1. VFePt3Ni3 (space group P-4m2, no. 115): PET-OMat-S (machine-learned potential) lowest ω_opt(Γ) (< 0 if imaginary) 84.36 cm^-1
2. Cd3F2Br4 (space group I4/mmm, no. 139), under an applied pressure of 4.5 GPa: DFT (PBE) calculated band-gap energy 2.02 eV
3. PdFePt3Ni3 (space group P-4m2, no. 115): DFT (PBEsol) (remark: doubtful: it includes the strain energy of another functional's geometry) formation energy -0.09 eV per atom
4. Sr4MnWO8 (space group Cmmm): r2SCAN meta-GGA net spin moment 0.00 μ_B/atom
5. NiZnAl2 (space group P21/m, no. 11), +1% (010) biaxial strain: DFT (PBE) maximum distance from Ni to its first-shell neighbors 2.889 angstrom, relative change in the (010) interplanar spacing -1.182 %
6. wurtzite gallium monoarsenide (space group P63mc, no. 186), ε_[11-20] = -1.5%, uniaxial: revPBE strain energy 1.876 meV per atom, axial stress under uniaxial loading (tensile positive) -1.514 GPa
7. PbHgSe2, ultrathin sheet, -1.5% equibiaxial in-plane strain: HSE03 (remark: doubtful) IP 6.04 eV
8. ScBiFe2O6 (space group R3, no. 146): r²SCAN+rVV10 (remark: not the ground state) net spin moment 1.00 μ_B/atom
9. Na2CaOF2 (space group P4/mmm, no. 123), under uniaxial strain of +1% in the [001] direction, other dimensions fixed: DFT (PBEsol) calculated band-gap energy 2.23 eV
10. Nb2Mo2S5Se3, ultrathin sheet: r²SCAN+rVV10 E_vac − E_F 5.96 eV
11. ordered W0.6Mo0.4 (space group Fmmm, no. 69), -2% (001) biaxial strain: SCAN electronic DOS in a window of about ±0.2 eV centered on the Fermi energy 0.483 states/eV per atom
12. ordered Cd0.5Zn0.5Se (space group P3m1, no. 156): PW91 lowest ω_opt(Γ) (< 0 if imaginary) 35.42 cm^-1
13. Mo2NbN3 (space group P-6, no. 174): r2SCAN meta-GGA electronic DOS in a window of about ±0.2 eV centered on the Fermi energy 0.759 states/eV per atom
14. B2NP (space group P3m1, no. 156), under an applied pressure of 1.5 GPa: r²SCAN+D3(BJ) cell length a 2.699 angstrom, lattice constant c 18.46 angstrom, mass density 2.847 g cm⁻³, mean distance to the closest neighbouring atom 1.680 angstrom, min. P–1NN distance 1.799 angstrom, maximum distance from P to its first-shell neighbors 1.916 angstrom
15. Ti3Se2O4 (space group C2, no. 5), -3% (001) biaxial strain: DFT (PBE) maximum distance from Se to its first-shell neighbors 2.412 angstrom, relative change in the (001) interplanar spacing 2.889 %
16. ordered MnP0.5As0.5 (space group Pmc21, no. 26), -0.75% (001) biaxial strain: SevenNet-0 (machine-learned potential) atomic volume 12.9 Å3/atom